Calculated properties

Calculations on Cu2F6Li (P321) with r²SCAN yield an energy of formation of -2.05 eV/atom. Calculations on Cd2Pb3Se2Te3 (Immm) with OFR2 (remark: doubtful: it includes the strain energy of another functional's geometry) yield an energy of formation of -0.46 eV/atom. With r²SCAN, we obtain for Al2CoMnPt2Ti2 (C2) (remark: not the ground state; doubtful) an energy of formation of -0.80 eV/atom. Calculations on PtNi4In (P-6m2) with SevenNet-l3i5 (machine-learned potential) yield an energy of formation of -0.01 eV/atom. With vdW-DF2, we obtain for La3LiMg3Pt2 (P-62m) (remark: doubtful: it includes the strain energy of another functional's geometry) an energy of formation of -0.71 eV/atom. Calculations on Ca2CsRbSb2 (P4mm) with r²SCAN+D3(BJ) (remark: doubtful: it includes the strain energy of another functional's geometry) yield an energy of formation of -1.01 eV/atom. Calculations on Ga2InN6Sc3 (Amm2) with r²SCAN yield an energy of formation of -1.10 eV/atom. Calculations on K2CN2 (C2/m) with optB88-vdW yield an energy of formation of -0.67 eV/atom. Calculations on O2Zr (Pbca) with r²SCAN yield an energy of formation of -3.74 eV/atom. When O2Zr (baddeleyite, P21/c) is measured, the formation enthalpy is -1097.5 kJ/mol (298 K). Calculations on Mg6SSe6Sn (R3m) with TM (remark: doubtful: it includes the strain energy of another functional's geometry) yield an energy of formation of -1.19 eV/atom. With PET-OMat-S (machine-learned potential), we obtain for Ag2HgS2SnTe2 (Aem2) an energy of formation of -0.18 eV/atom. With r²SCAN, we obtain for YFeCo (Imma) an energy of formation of -0.10 eV/atom. With r²SCAN+rVV10, we obtain for PbSeSnTe (Amm2) an energy of formation of -0.45 eV/atom. Calculations on BaNbP2 (R-3m) with r²SCAN+SOC yield an energy of formation of -0.94 eV/atom. Calculations on Sc6Se2Zn (P-62m) with GGA-PBEsol yield an energy of formation of -0.78 eV/atom. Calculations on Au5CoFe3Ni (Pm) with r²SCAN (remark: doubtful: it includes the strain energy of another functional's geometry) yield an energy of formation of 0.13 eV/atom. Calculations on Ir3La2MnP4 (P-4m2) with r²SCAN yield an energy of formation of -1.04 eV/atom. With HSE, we obtain for Al3Cr (I4/mmm) an energy of formation of -0.18 eV/atom. When Al3Cr (phase not stated) is measured, the formation enthalpy is -12 kcal/mol (298 K). Calculations on Al4CaPd (Cmcm) with GGA-PBEsol yield an energy of formation of -0.50 eV/atom. With r²SCAN, we obtain for La4CoPdN4 (Cmmm) an energy of formation of -1.32 eV/atom. Calculations on BiCZr6 (R-3) with r²SCAN+SOC yield an energy of formation of -0.39 eV/atom. With SevenNet-0 (machine-learned potential), we obtain for Hf3Pb (Cmcm) (remark: doubtful) an energy of formation of -0.02 eV/atom. Calculations on BaSnScNbO6 (R3m) with SevenNet-0 (machine-learned potential) yield an energy of formation of -2.69 eV/atom. With SCAN, we obtain for AgAuNa2Te2 (P-6m2) (remark: doubtful: it includes the strain energy of another functional's geometry) an energy of formation of -0.62 eV/atom.